{"formula": "Fe₅SiB₂", "sg": "I4/mcm, no. 140", "xc": "r²SCAN", "energy of the cheapest swap of two unlike atoms [eV]": 1.48}